According to HSE06, the (010) surface of Mn2ZrWO8 (space group Cmmm) (7.0 Å film) (remark: not the ground state) has an ionization energy of 7.9 eV.

At the GGA-PBEsol level, the (010) orthorhombic La2OS2 surface (space group No. 36) (15.3 Å thick layer) shows an ionization energy of 4.7 eV.

According to HSE06, the (11-20) rhombohedral AlGa2InO6 surface (space group No. 148) (10.3 Å thick layer) has an ionization energy of 8.4 eV.

According to r²SCAN, a neutral Br vacancy in a sheet of ZrSHBr (48-atom cell) (remark: doubtful) has an ionization energy of 6.2 eV.

According to LDA, the (0001) rhombohedral Sc2Te3 surface (space group No. 167) (9.9 Å thick layer) has an ionization energy of 5.6 eV.

At the HLE17 level, the (10-10) surface of Rb2NaIrBr6 (space group P-3m1) (12.7 Å film) shows an ionization energy of 6.5 eV.

According to HSE12s, a (110)-cut slab of ZrO2 (about 7 Å thick, with selenium in place of the outermost oxygen) has an ionization energy of 4.9 eV.

According to optPBE-vdW, the (010) surface of Ga2SSe2 (space group Cm) (7.5 Å film) has an ionization energy of 6.2 eV.

According to SCAN, the (100) surface of Pb2SnSSe2 (space group Imm2) (8.4 Å film) has an ionization energy of 4.6 eV.

According to HISS, the (010) monoclinic SnCuSbSe3 surface (space group No. 11) (10.0 Å thick layer) has an ionization energy of 5.4 eV.

At the HSE06+D3 level, a sheet of ZrSSe (space group Pmn21) (5 layers) (remark: doubtful: the cell may not be fully relaxed) shows an ionization energy of 6.4 eV.

At the r²SCAN level, the (100) orthorhombic BiNa2Rb surface (space group No. 59) (10.9 Å thick layer) shows an ionization energy of 3.2 eV.

According to LDA, the (11-20) trigonal HgCdMg2Se4 surface (space group No. 156) (10.7 Å thick layer) has an ionization energy of 5.9 eV.

At the HLE16 level, the (100) tetragonal Ca4GeS5 surface (space group No. 79) (8.9 Å thick layer) shows an ionization energy of 5.5 eV.

According to GGA-PBEsol, the (11-20) surface of Ge5S2Se2Te (space group R3m) (5.9 Å film) has an ionization energy of 4.8 eV.

At the HSE06 level, the (001) tetragonal BiAgSr surface (space group No. 129) (7.5 Å thick layer) shows an ionization energy of 2.4 eV.